compound & space group & case & theory & electronic density of states near the Fermi level (within about 0.2 eV) [states/eV per atom] \\
\hline
YRhAu$_2$ & I-4m2 & (100) surface, 10.4 Å film & hybrid DFT (HSE06) & 0.335 \\